{"compound": "Cu2RuS3", "space_group": "I4/mmm", "method": "r²SCAN+rVV10", "energy of formation [eV per atom]": -0.15}
{"compound": "FeHf2ZrN5", "space_group": "Cm", "method": "DFT (r2SCAN)", "largest atomic moment [μB]": 3.13, "magnetisation [T]": 0.00, "size of the spin polarisation at Fermi level [%]": 0.00}
{"compound": "Bi8IrO15", "space_group": "P1", "method": "DFT (r2SCAN)", "gain of a spin spiral over the lowest collinear order [meV per magnetic atom]": 0.0, "twist of the spin spiral [° per nm]": 0, "angle from collinear of the spiral's nearest spins that turn [°]": 0.00, "share of a twist's cost that competing couplings take away [%]": 35}
{"compound": "Mg3Hf5B8", "space_group": "P-3m1", "method": "DFT (r2SCAN)", "shear modulus [GPa]": 100.2, "Young's modulus [GPa]": 242}
{"compound": "CuGaAl2O5", "space_group": "Pmmm", "method": "DFT (r2SCAN)", "volume [Å³ per atom]": 11.0}
{"compound": "BiRhRuO6", "space_group": "P1", "method": "r²SCAN+rVV10", "volume [Å³ per atom]": 11.7}
{"compound": "Pd5Si2F2", "space_group": "P-1", "method": "DFT (r2SCAN)", "energy of formation [eV per atom]": -1.28}
{"compound": "BaSnRuO5", "space_group": "Pmma", "method": "DFT (r2SCAN)", "energy of formation [eV per atom]": -1.86}
{"compound": "Ti3Mn3O", "space_group": "Fd-3m", "system": "double counting: fixed, bands: pbesol, kelvin: 600", "method": "PBEsol+DMFT at 600 K with a fixed double counting, paramagnetic", "paramagnet's gap by DMFT [eV]": 0.0, "mass enhancement by DMFT": 1.86, "electronic heat capacity coefficient γ by DMFT, per formula unit [mJ/(mol K²)]": 45.3, "lasting local moment by DMFT [μB]": 1.00, "instantaneous local moment by DMFT [μB]": 2.32}
{"compound": "Nd2NiHfAs2F4(0001)", "space_group": "P3m1", "system": "spin polarisation off", "method": "DFT (r2SCAN)", "remark": "may be polar", "surface energy [J/m²]": 1.67}
{"compound": "Fe2Ti8O19", "space_group": "P-1", "method": "r²SCAN+U", "largest atomic moment [μB]": 3.87, "magnetisation [T]": 0.00, "lead of parallel spins over the best other order [meV per magnetic atom]": -105}
{"compound": "CuPtS2", "space_group": "P6222", "method": "r²SCAN+rVV10", "density [g/cm³]": 8.13, "energy above competing phases [meV/atom]": 209, "cohesive energy [eV/atom]": 4.30, "states at Fermi level [per eV per atom]": 0.51}
{"compound": "Na3Mg2Hf2O6N", "space_group": "C2/m", "method": "DFT (r2SCAN)", "density [g/cm³]": 6.14, "cohesive energy [eV/atom]": 5.62}
{"compound": "Li4MnTe3", "space_group": "P-3m1", "method": "r²SCAN+rVV10", "net moment [μB per atom]": 0.00}
{"compound": "InAlNbTe5", "space_group": "P1", "method": "r²SCAN+rVV10", "density [g/cm³]": 5.57, "energy above competing phases [meV/atom]": 42, "cohesive energy [eV/atom]": 3.67, "states at Fermi level [per eV per atom]": 0.06}
{"compound": "Mn4Ir3Al4(101)", "space_group": "P4/mmm", "method": "DFT (r2SCAN)", "surface energy [J/m²]": 1.84}
{"compound": "Mg2Cr5C3", "space_group": "Pm", "method": "DFT (r2SCAN)", "density [g/cm³]": 4.94, "energy above competing phases [meV/atom]": 51, "cohesive energy [eV/atom]": 4.32, "states at Fermi level [per eV per atom]": 0.44}
{"compound": "MgMoF8", "space_group": "P-1", "method": "r²SCAN+rVV10", "volume [Å³ per atom]": 14.0}
{"compound": "Ti3V10O16", "space_group": "Pm-3n", "method": "r²SCAN+U", "largest atomic moment [μB]": 2.05, "magnetisation [T]": 0.00}
{"compound": "As2TeSe2", "space_group": "R-3m", "method": "r²SCAN+D4", "net moment [μB per atom]": 0.00}
{"compound": "Ag3NiNbO5", "space_group": "P-1", "method": "r²SCAN+U", "remark": "the magnetic order is undecided", "net moment [μB per atom]": 0.00}
{"compound": "Cu3V2O6", "space_group": "C2/m", "method": "r²SCAN+U", "largest atomic moment [μB]": 0.72, "magnetisation [T]": 0.10, "size of the spin polarisation at Fermi level [%]": 100}
{"compound": "Mo2Si2O7", "space_group": "C2/m", "system": "double counting: following, bands: r2scan, kelvin: 600", "method": "r²SCAN+DMFT at 600 K", "magnetic ions' share of the states at the poorer edge of the gap by DMFT, taken as 0 if there is no gap or a wide band sets it [%]": 84}
{"compound": "Y2ZnAs2Se", "space_group": "R3m", "method": "r²SCAN+rVV10", "density [g/cm³]": 5.46, "energy above competing phases [meV/atom]": 17, "cohesive energy [eV/atom]": 4.68}
{"compound": "Na21CaZr12O35(NO2)", "space_group": "Cm", "system": "start: r²SCAN", "method": "GW (G0W0@r²SCAN)", "computed band gap [eV]": 5.53}
{"compound": "Cr5B4", "space_group": "Pmmn", "method": "DFT (r2SCAN)", "density [g/cm³]": 6.43, "energy above competing phases [meV/atom]": 17, "cohesive energy [eV/atom]": 5.05, "states at Fermi level [per eV per atom]": 0.51}
{"compound": "CeOsIr", "space_group": "Imma", "method": "DFT (r2SCAN)", "density [g/cm³]": 15.86, "energy above competing phases [meV/atom]": 47, "cohesive energy [eV/atom]": 6.93, "states at Fermi level [per eV per atom]": 1.27}
{"compound": "La2YFe4Rh2Si6", "space_group": "I4/mmm", "system": "double counting: fixed, bands: pbesol, kelvin: 600", "method": "PBEsol+DMFT at 600 K with a fixed double counting", "magnetic ions' share of the states at the poorer edge of the gap by DMFT, taken as 0 if there is no gap or a wide band sets it [%]": 0.00}
{"compound": "BaCo2SnN2", "space_group": "P1", "method": "DFT (r2SCAN)", "remark": "the magnetic order is undecided", "largest atomic moment [μB]": 1.67, "magnetisation [T]": 0.00, "size of the spin polarisation at Fermi level [%]": 0.00, "lead of parallel spins over the best other order [meV per magnetic atom]": 0.0}
{"compound": "Ge2ON2", "space_group": "Cmc21", "method": "DFT (r2SCAN)", "bulk modulus [GPa]": 85}
{"compound": "SrCuO2", "space_group": "P6/mmm", "method": "r²SCAN+U", "gain of the lowest order found, collinear or not, over the try's own [meV per magnetic atom]": 6.4, "gain of a non-collinear order with the crystal held [meV per magnetic atom]": 7.8, "angle between the nearest spins that lie on no one line [°]": 120, "gain of a non-collinear order over the lowest collinear one [meV per magnetic atom]": 6.4, "gain of a non-coplanar order over the lowest flat or collinear one [meV per magnetic atom]": 0.0, "lead of the lowest order, collinear or not, over parallel spins [meV per magnetic atom]": 106}
{"compound": "Pd3InAs3", "space_group": "Pm", "method": "PET-MAD, harmonic, on a structure that the potential relaxed and DFT didn't", "lowest optical phonon at Γ (negative if imaginary) by a learned potential [cm⁻¹]": 11, "highest phonon at Γ without the LO shift by a learned potential [cm⁻¹]": 259, "lowest phonon among the waves that double the cell (negative if imaginary) by a learned potential [cm⁻¹]": 6, "most imaginary phonon (negative, or 0 if there is none) by a learned potential [cm⁻¹]": 0, "top of the phonon spectrum by a learned potential [cm⁻¹]": 259, "mean phonon frequency by a learned potential [cm⁻¹]": 152}